Computed values

According to r²SCAN, Rh2TaIn in P4/mmm has an In-site Vzz of -3.86 ×10²¹ V/m², an EFG asymmetry parameter η at the In site of 0.00, a magnitude of CQ(In) of 72.1 MHz and a position of the highest-frequency peak in the indium NQR spectrum of 12.0 MHz.